DFT results

Within rev-vdW-DF2, the surface reaction Mo(cyclo[CCHCHCHCHCH])(C6H6)_ads → Mo(C6H6)_ads + cyclo[CCHCHCHCHCH]_ads on Mo(111) (remark: this method puts whole depositions too far uphill) is found to have a ΔE_rxn (species adsorbed separately) of -0.22 eV.
CH2C(C)C(C)CH2O(a) → CH2C(C)C(C)CH2(a) + O(a) on the Ru(0001) surface with a preadsorbed oxygen density of 11.8 atoms/nm² (A = 1.02 nm²) was studied in rev-vdW-DF2 (remark: not checked against measurements), where its ΔE_rxn (species adsorbed separately) equals -0.90 eV.
the reaction SiH4* + F* → SiH3* + HF* on the W(110) surface was studied in optB88-vdW//rev-vdW-DF2 (remark: not checked against measurements), where its ΔE_rxn (species adsorbed separately) equals 1.29 eV.
Within optB88-vdW//r2SCAN+rVV10, the reaction C-H* + RuO4 → C-(RuO4·H)* at a full inhibitor layer of 1,3-dimethylimidazol-2-ylidene (bound by IMe + H* → C5H9N2*; 0.7 per nm²) on methyl-functionalized amorphous SiO2 (model of SiOCH) with 2.8 Si-CH3/nm² and 1.4 OH/nm² (supercell area of 1.45 nm²) (remark: not checked against measurements; one patch of a glass that a learned potential made; the slab may have a lower form) is found to have a ΔE_rxn (separated reactants → adsorbed products) of -0.81 eV.
The reaction O-H* + MoOF4 → O-MoOF3* + HF on β-Si3N4(0001) with 6.0 OH and 6.0 NH per nm² (1.50 nm² cell) was studied in optB88-vdW//r2SCAN+rVV10 (remark: not checked against measurements; the slab has a lower form), where its ΔE_rxn (separated reactants → separated products) equals -0.31 eV.
The reaction BH* → B* + H* (decomposition of an adsorbed fragment; the group's H moves to a surface Si atom that is two bonds from its site) bridging the two atoms of one dimer (Si and Si) on clean Si(001)-(2×1) apart from the reaction site (surface supercell of 2.36 nm²) was studied in HSE06-D3(BJ)//r2SCAN+rVV10 (remark: not checked against measurements), where its net energy change on reaction, ΔE equals 0.73 eV.
the loss of bromine from Al(N(CH3)2)3Br* to form Al(N(CH3)2)3* and Br* on aluminum-terminated Al3Ti(110) was studied in RPBE//rev-vdW-DF2 (remark: this method puts whole depositions too far uphill), where its ΔE_rxn (species adsorbed separately) equals -0.50 eV.
the elementary step AlH(CH3)2Br* + * → AlH(CH3)Br* + CH3* on Al-terminated Al3Ta(110) was studied in rev-vdW-DF2 (remark: this method puts whole depositions too far uphill), where its ΔE_rxn (species adsorbed separately) equals -0.37 eV.